Simulation summary

crystal & case & method & remark & quadrupole coupling C_Q of ⁶⁷Zn [MHz] & field-gradient asymmetry η \\
\hline
amorphous ternary oxide containing indium and zinc in a mole ratio of 5 to 1 & Zn atom (bonded to 4 O at 1.94 to 2.06 Å), defect-free, quenched sample 6 & r²SCAN & such values missed their lab check; a learned potential made the glass & 11.7 & 0.18 \\